{"formula": "WC-type RuB", "case": "P = 1.5 GPa", "xc": "PET-MAD-S 1.6 (machine-learned potential)", "V/N [Å³/atom]": 10.0}
{"formula": "Al4SnRhSc", "sg": "P4/mmm", "case": "under biaxial strain of -0.5% in the (100) plane", "xc": "HSE06", "calculated band-gap energy [eV]": 0.00}